Computed values

An O atom (neighbours Ga at 1.91 Å (which has 4 O), Zn at 2.04 Å (4 O), In at 2.19 Å (5 O), In at 2.40 Å (4 O); 2.81 Å from the defect) at interstitial H (charge -1; as H on metal; nearest metals In at 1.8 Å, Ga at 2.7 Å, Zn at 2.8 Å, Ga at 3.1 Å and In at 3.3 Å) in low-density a-InGaZnO$_4$ model with ρ = 4.75 g·cm⁻³ was studied in r²SCAN (remark: such values missed their lab check; a learned potential made the glass; usually not the lowest form at this charge), where its quadrupole coupling C_Q of ¹⁷O equals -2.83 MHz and its field-gradient asymmetry η equals 0.69.